Calculated properties

The ligand transfer O* + SOBr2 → O-SOBr* + Br*, which hands Br to a top Mo atom (originally bonded to 6 O) on bare α-MoO3(010) (1.29 nm² cell) was studied in r2SCAN+rVV10 (remark: the slab may be too thin), where its bond length of the newly formed Br–Mo bond in the product state equals 2.44 Å and its bond length of the newly formed S–O bond in the product state equals 1.64 Å.